| formula | space group | functional | scattering efficiency S of the strongest band at Raman shifts from 1500 to 3000 cm⁻¹ [10⁻⁹ per cm and steradian] |
|---|---|---|---|
| monoclinic SrIrH₇ | P2₁/m | r2SCAN+rVV10 | 2201.3 |